Calculated properties

[r2SCAN+rVV10] low-cristobalite SiO2(101) with 4.9 single silanol groups per square nanometre, reaction O-SiCl3* + H → O-SiCl2* + HCl (ligand's removal by a hydrogen atom; following O-H* + SiCl4 → O-SiCl3* + HCl; the grafted Si is bonded to one O of the surface), periodic surface cell, 1.63 nm²: R(H-Cl) in the transition-state geometry, new bond = 1.51 Å, d(Si–Cl) at the TS (bond cleaved) = 2.29 Å, lower bound on the TS imaginary frequency = 398 cm⁻¹
[HSE06 (partly with r2SCAN force constants) + T-matrix and Boltzmann transport] diamond-cubic Ge [Fd-3m], Te on Ge's site, charge +2, no free-carrier scattering, 1e20 defects/cm³ (remark: the same calculation in r2SCAN missed its lab check on dopants that give free carriers; from a small supercell, whose images affect the defect strongly): relative decrease in lattice thermal conductivity κ_L at 300 K = 28 %, defect-induced thermal resistivity at 300 K = 5.8 m K/kW
[r²SCAN] amorphous In-Ga-Zn-O (In:Ga:Zn = 1:1:2), O atom (bonded to 2 In and 2 Zn; 2.55 Å from the defect) at interstitial H (charge -1; as a hydroxyl; nearest metals Zn at 2.3 Å, Zn at 2.5 Å, Zn at 2.6 Å, In at 2.9 Å and Zn at 2.9 Å) (remark: not checked against measurements; a learned potential made the glass; it may ionize in a larger cell; metals trap two of the electrons, and in HSE06 such forms are almost never as stable as charge +1; includes a lasting rearrangement of the glass; without the cell's charged background, about 0.2 eV higher per unit of positive charge; with the core hole its sign may differ): initial-state contribution to the O 1s binding energy shift from the average over O atoms in the defect-free film = -0.18 eV, initial-state O 1s core-level binding energy shift relative to the same atom in the defect-free structure = 0.14 eV
[RPBE//rev-vdW-DF2] the reaction CH3N* → CH3* + N* on Ru(0001) (remark: not checked against measurements): Δ_rE for separately adsorbed species = -0.06 eV
[detailed balance with unit sticking on rev-vdW-DF2] SiI3OH on Si-terminated tetragonal MoSi2(112) (remark: this method missed its lab check on binding energies): log10(k_d/s⁻¹) for desorption at 200 °C = 9.9, log10(k_d/s⁻¹) for desorption at 300 °C = 11.3, log10(k_d/s⁻¹) for desorption at 400 °C = 12.2
[ωB97X-D3(BJ)] the transition state of the gas-phase silylation Rh(acac)(cod) + SiH4 → Rh(SiH3)(cod) + Hacac, singlet path, step 2 of 2; Hacac: acetylacetone (enol), acac: acetylacetonate, cod: 1,5-cyclooctadiene: r_H–O (bond formed during the reaction) = 1.70 Å, Mayer bond order of the H–O bond formed in the reaction = 0.10
[r²SCAN] amorphous In-Ga-Zn-O (In:Ga:Zn = 5:1:6), Zn atom (bonded to 4 O at 1.91 to 2.07 Å), quenched, defect-free, sample ID 2 (remark: such values missed their lab check; a learned potential made the glass): QCC C_Q for Zn-67 = 30.9 MHz, η_Q = 0.42
[PBEsol on r2SCAN geometries] NW2 [I4_1/amd, No. 141], titanium diffusion by exchange with a vacancy, on the W sublattice, in a pair with one W vacancy (remark: the same calculation in r2SCAN missed its lab check; may be off by 1 eV or more, as the host rearranges round the W vacancy; the host's order may not be its lowest): activation energy for diffusion with a frozen-in vacancy concentration = 5.09 eV
[r2SCAN+rVV10] bare Cu(111), reaction [C2H3O2]* + HfCp2Cl2 → Cl* + [C2H3O2]Hf(C5H5)2Cl* (HfCp2Cl2 = dichlorobis(cyclopentadienyl)hafnium) at a full inhibitor layer of acetic acid (bound by AcOH → C2H3O2* + ½ H2; 6.7 per nm²), less one molecule per cell,, 1.48 nm² cell: reacting Hf-O distance at the transition state = 2.64 Å, reacting Hf-Cl distance at the transition state = 2.44 Å, reacting Cl-Cu distance at the transition state = 3.92 Å
[LDA] wurtzite GaN with Zn on 33.3% of the cation sites and Nb on 16.7% of the cation sites, stress-free, one quasi-random Ga24Zn16Nb8N48 cell, single domain (remark: not checked against measurements): e33 = 1.72 C/m², e31 = -0.48 C/m², e15 = -0.19 C/m², e31,f piezoelectric coefficient of a substrate-clamped film = -1.25 C/m²
[PBEsol + Landauer transport] O interstitial at the (101)[010] symmetric tilt GB of θ-CuAl2, segregant areal density 4.34 nm^-2 (remark: the same calculation in r2SCAN missed its lab check on pure metals' clean boundaries; a lower structure of the clean boundary exists): additional specific resistance due to the solute = 0.271 fΩ m², AR = 0.910 fΩ m², average reflection probability R = 47.9 %, area-normalized Landauer conductance = 0.5264 ×10¹⁵ S/m²
[unimolecular rate theory on PBE0-D3(BJ)] gaseous ZnI2, 10 Pa in 100 Pa of N2 (remark: the same calculation in ωB97M-V missed its lab check on main-group rates): decadic logarithm of the maximum total rate coefficient for single-step unimolecular decomposition in s⁻¹ at 100 °C = -30.7, decadic logarithm of the maximum total rate coefficient for single-step unimolecular decomposition in s⁻¹ at 200 °C = -22.0, decadic logarithm of the maximum total rate coefficient for single-step unimolecular decomposition in s⁻¹ at 300 °C = -16.4, decadic logarithm of the maximum total rate coefficient for single-step unimolecular decomposition in s⁻¹ at 400 °C = -12.5
[HSE06 on r2SCAN geometries] amorphous In-Ga-Zn-O (In:Ga:Zn = 1:2:1), In atom (bonded to 5 O; 2.73 Å from the defect) at interstitial H (charge +1; as a hydroxyl; nearest metals Zn at 2.3 Å, Ga at 2.5 Å, In at 2.7 Å, Zn at 2.8 Å and Ga at 3.0 Å) (remark: such values missed their lab check, which had only other elements; a learned potential made the glass; includes a lasting rearrangement of the glass): QCC C_Q for In-115 = 187 MHz
[r2SCAN+rVV10 + spin-orbit coupling] free-standing 2H-MoTe2 monolayer with Mo replacing one Te atom and a neighbouring Te atom missing from the same plane (remark: such values missed their lab check): (+/2+) double donor level above the valence band = -0.60 eV, (+/2+) double donor level below the conduction band = 1.64 eV, (+2/+1) transition level referenced to vacuum = -5.55 eV, (2−/−) double acceptor level above the valence band = 1.41 eV, (2−/−) double acceptor level below the conduction band = -0.37 eV, (-1/-2) transition level referenced to vacuum = -3.54 eV
[HSE06] molecular N2 at an interstitial site in a-In-Ga-O (In:Ga atomic ratio 2:1), vs. gas-phase N2, Fermi level set to the CB edge (remark: a learned potential made the glass; not checked against measurements; without dispersion): site-to-site standard deviation of the formation energy E_f in the 0 charge state (sites beside voids) = 0.63 eV
[harmonic transition-state theory on r2SCAN+rVV10//rev-vdW-DF2] reaction Al(CH3CH(CH2)CH3)3* + Ti(N(CH3)2)2Cl2* → Al(CH3CH(CH2)CH3)3Cl* + Ti(N(CH3)2)2Cl* on Al-terminated γ-TiAl(110) (remark: the same calculation in rev-vdW-DF2 missed its lab check on barriers; the slab's lower magnetic state isn't used): 200 °C forward rate constant per site at unit coverages, log10(k/s⁻¹) = 6.3, 300 °C forward rate constant per site at unit coverages, log10(k/s⁻¹) = 7.7, 400 °C forward rate constant per site at unit coverages, log10(k/s⁻¹) = 8.7, base-10 logarithm of the per-site reverse rate constant in s⁻¹ at 300 °C and unit coverages = 6.8
[rev-vdW-DF2] 3L WS2 (AbA CaC AbA), site letters run upward, cations lowercase and anions uppercase, doped between two symmetric gate electrodes, Fermi statistics at 300 K, nuclei fixed (remark: not checked against measurements; rough if the carriers fill a light pocket): Fermi level measured upward from the valence band edge for a 2D hole concentration of 3×10¹³ cm⁻² = -91 meV, Fermi level measured upward from the valence band edge for a 2D hole concentration of 1×10¹³ cm⁻² = -20 meV, Fermi level measured upward from the valence band edge for a 2D hole concentration of 0.3×10¹³ cm⁻² = 22 meV, E_F − E_CBM at an electron doping of 0.3×10¹³ cm⁻² = -78 meV, E_F − E_CBM at an electron doping of 1×10¹³ cm⁻² = -45 meV, E_F − E_CBM at an electron doping of 3×10¹³ cm⁻² = -11 meV
[PBE0-D3(BJ)//ωB97X-D3(BJ)] reaction SnH2Cl(g) → SnHCl(g) + H(g) (remark: not checked against measurements): D_0 = 1.58 eV
[r²SCAN] Si dangling bond with back-bonds to two Si and one Ge near the interface between the HfO2/SiO2 bilayer and Si0.75Ge0.25(001) pseudomorphic to Si, 0.4 Å into the Si0.75Ge0.25 from interface 1, the upper (001) face of Si0.75Ge0.25 against SiO2, total charge 0, reaction: Si-H → bare Si + H in a nearby bond (remark: one path at one site in one model; the same calculation in HSE06 missed its lab check): barrier for the forward reaction = 2.44 eV
[optB88-vdW//r2SCAN+rVV10] bare Pt(111), reaction MoO2Cl2 → MoO2Cl* + Cl*, 1.07 nm² cell (remark: r2SCAN+rVV10 missed its lab check on barriers; a higher saddle may lie on the way; a lower path may exist; its electronic state is in doubt; the adsorbed molecule has a nearly broken bond): transition-state energy relative to the adsorbed state = 0.10 eV
[r2SCAN-D4//ωB97X-D3(BJ)] gas-phase proton-transfer reaction TaBr5 + HI → TaBr4I + HBr (remark: the same calculation in ωB97M-V missed its lab check on activation energies; the saddle lies below the separated products): enthalpy of activation at 298 K (singlet pathway, from separated reactants) = 12.4 kJ mol⁻¹
[r2SCAN+rVV10] otherwise H-passivated 4H-SiC(000-1) surface with bilayer-high steps, reaction SiH3CH3(g) → SiH2CH3* + H* (dissociative adsorption; SiH2CH3 goes to the C atom and H to the Si atom) at an atom of a step's edge and the lower terrace's nearest (bare Si and bare C), periodic surface cell, 2.62 nm² (remark: this method missed its lab check on barriers; a barrierless path may exist; a lower path may exist; the saddle may be that of another motion): forward reaction barrier from the adsorbed state = 0.01 eV, E_TS − E(separated reactants) = -0.58 eV, activation energy for the back reaction = 2.08 eV, overall energy barrier (largest rise from any state to a later one) = 0.01 eV
[r2SCAN+rVV10] bare, unpassivated (110) RuAl, Co atom (bonded to 5 C and Co, and to 2 Al and Ru of the surface) of intact adsorbed dicobalt hexacarbonyl tert-butylacetylene, coverage 1.00 × 10¹⁴ cm⁻² (remark: at best metastable, as a reacted form is lower): vertical offset Δz from the highest non-H atom of the pre-adsorption surface = 2.0 Å
[optB88-vdW//rev-vdW-DF2] the reaction Co(Me-amd)* → Co* + Me-amd* on Si-terminated CoSi2(111), Me-amd: N,N'-dimethylacetamidinate (remark: this method puts whole depositions too far uphill): Δ_rE for separately adsorbed species = 0.38 eV